DFT results

Formula & System & Method & Remark & TS energy relative to separated reactants [eV] & Shift of the transition-state energy by the inhibitor, inhibited less uninhibited surface, each at its best site [eV] \\
\hline
clean W(110) & reaction Mo(cht)(CO)3 → Mo(cht)(CO)2* + CO* (Mo(cht)(CO)3 = tricarbonyl(cycloheptatriene)molybdenum) at a full inhibitor layer of acetylacetone (enol) (bound by Hacac → C5H7O2* + ½ H2; 2.7 per nm²), supercell area of 1.48 nm² & rev-vdW-DF2//r2SCAN+rVV10 & not checked against measurements; from a constrained structure, not a true saddle; other bonds change too; the top may be a constrained point on the way into the layer & 1.68 & 6.90 \\